Calculated properties

With HSE06, we obtain for AgInS₂ in R-3m, #166 (at 4 GPa) a relative volume change of -4.833 %.
With r²SCAN+D3(BJ), we obtain for HfZr₃Se₆Te₂ in P3m1, #156 (at 3 GPa) a relative volume change of -7.333 %.
Calculations on H₆VO₃F₃ in R3m, #160 (at 1.5 GPa) with PBEsol yield a relative volume change of -7.830 %.
Calculations on PdNi₅Te₆Se₂ in R3m, #160 (at 2 GPa) with r2SCAN yield a relative volume change of -2.176 %.
Calculations on chalcopyrite CuInS₂ (at 6 GPa) with HSE06 yield a relative volume change of -7.108 %.
With r2SCAN, we obtain for Ga₆AlAsSb₆ in R3m, #160 (at 4 GPa) a relative volume change of -6.053 %.
Calculations on SrLa2Pd9 in R-3m (at 8 GPa) with r2SCAN yield a relative volume change of -5.751 %.
With HSE06, we obtain for Mg2CuGaSe4 in I-4 (at 4 GPa) a relative volume change of -6.035 %.
Calculations on Ca2HfTiO6 in I4/m (at 1.5 GPa) with HSE06 yield a relative volume change of -0.819 %.
With r2SCAN, we obtain for Mn₂RuGa in P4/mmm, #123 (at 2 GPa) a relative volume change of -1.275 %.
Calculations on KZnCoH₆ in P312, #149 (at 5 GPa) with PBEsol yield a relative volume change of -10.09 %.
With HSE06, we obtain for InAl₅P₂As₄ in P3m1, #156 (at 1.5 GPa) a relative volume change of -1.855 %.
Calculations on Sc₃Zr₃MnSb₂ in P-62m, #189 (at 2 GPa) with PBEsol yield a relative volume change of -2.261 %.
With HSE06, we obtain for 6H hexagonal perovskite Ba₃SrTa₂O₉ (at 9 GPa) a relative volume change of -7.967 %.
With r2SCAN, we obtain for Bi₂RuTiO₆ in R-3m, #166 (at 6 GPa) a relative volume change of -4.423 %.
Calculations on ordered Cd₀.₃₇₅Zn₀.₆₂₅Te in R3m, #160 (at 1.5 GPa) with r2SCAN yield a relative volume change of -3.050 %.
Calculations on C₆F₁₅P in R-3, #148 (at 3 GPa) with HSE06+D3 yield a relative volume change of -13.93 %.
With r2SCAN, we obtain for VNi₇Ge₂ in I4/mmm, #139 (at 2 GPa) a relative volume change of -1.057 %.